| Formula | Space group | System | Theory | Remark | Result |
|---|---|---|---|---|---|
| marcasite-type As2Os | - | at a temperature of 300 K | DFT-r2SCAN | - | median free path (heat carriers) 61 nm; median speed (heat carriers) 2.8 km/s; median lifetime (heat carriers) 22 ps |
| P5Sb | Cm | - | r2SCAN+rVV10 and r2SCAN | - | elastic constant (C46) 5.7 GPa |
| ScSiTe3 | P-31m | negative charge carriers (e⁻) | r2SCAN with spin–orbit coupling | The undoped crystal's own electrons and holes change the coefficient by 10 μV/K or more up to 10¹⁸ per cm³ at 600 K and up to 10¹⁹ at 900 K, and the second set's often at heavier doping and lower temperature too. Those values, of which some even have their sign reversed, hang on the gap, and on giving electrons and holes the same relaxation time. r2SCAN usually makes a gap too narrow. HSE06 gives these bands a gap of 0.97 eV | highest power factor over relaxation time (300 K) 13 ×10¹⁰ W/(m K² s); highest power factor over relaxation time (600 K) 28 ×10¹⁰ W/(m K² s); highest power factor over relaxation time (900 K) 39 ×10¹⁰ W/(m K² s) |
| Co2FeF6 | P42/mnm | - | r2SCAN+U | - | vibrational free energy (50 K) 49 meV/atom; vibrational free energy (100 K) 47 meV/atom; vibrational free energy (200 K) 36 meV/atom; vibrational free energy (298 K) 16 meV/atom; vibrational free energy (600 K) -87 meV/atom; vibrational free energy (1000 K) -280 meV/atom |
| M-DyNbO4 | - | - | DFT-r2SCAN | - | energy of formation -3.49 eV/atom |
| BaFMgSb | P4/nmm | at a temperature of 300 K | r2SCAN+rVV10 | - | lattice thermal conductivity (a) 5.0 W/(m K); lattice thermal conductivity (b) 5.0 W/(m K); lattice thermal conductivity (c) 3.1 W/(m K) |
| O13P3RhSi2 | P321 | - | DFT-r2SCAN | - | hole Frohlich coupling 6.32; mean longitudinal polar phonon 102 meV |
| BaO3Zr | I4/mcm | XPS Zr 3d5/2 signal | DFT-HSE06 | - | binding energy from the valence band top 177.63 eV |
| Ba3Ca2SrTe6 | C2/m | at a temperature of 300 K | r2SCAN+rVV10 | - | frequency below which heat is carried in 100 nm grains (50%) 51 cm-1; frequency below which heat is carried in 100 nm grains (90%) 89 cm-1 |
| CuMnS4Zr | Imma | - | DFT-r2SCAN | - | rms displacement at 298 K (Zr, a) 0.099 Å; rms displacement at 298 K (Zr, b) 0.109 Å; rms displacement at 298 K (Zr, c) 0.114 Å; rms displacement at 298 K (S, a) 0.098 Å; rms displacement at 298 K (S, b) 0.097 Å; rms displacement at 298 K (S, c) 0.105 Å |
| delafossite AgCrO2 | R-3m | at a temperature of 600 K | r2SCAN+U | - | frequency below which heat is carried in 100 nm grains (50%) 176 cm-1; frequency below which heat is carried in 100 nm grains (90%) 339 cm-1 |
| Al3Na4O12Si3 | P-43n | at a temperature of 300 K | DFT-r2SCAN | - | frequency below which heat is carried (50%) 44 cm-1; frequency below which heat is carried (90%) 152 cm-1 |
| Ag2AsS4Tl | I222 | - | DFT-r2SCAN | - | isochoric specific heat at 298 K 0.298 J/(g K) |
| CoO6P2 | C2/c | - | r2SCAN+U and HSE06 | - | highest polar longitudinal frequency 1369 cm-1 |
| Ba2SiTe4 | P21/m | electrons | HSE06 with spin–orbit coupling | - | Seebeck coefficient at 600 K (doping 1e+18 per cm³) -592 μV/K; Seebeck coefficient at 600 K (doping 1e+19 per cm³) -395 μV/K; Seebeck coefficient at 600 K (doping 1e+20 per cm³) -202 μV/K; Seebeck coefficient at 600 K (doping 1e+21 per cm³) -52 μV/K |
| O5Pd2Y2 | P42/m | at a temperature of 600 K | DFT-r2SCAN | - | lattice thermal conductivity (a) 3.2 W/(m K); lattice thermal conductivity (b) 3.2 W/(m K); lattice thermal conductivity (c) 4.4 W/(m K) |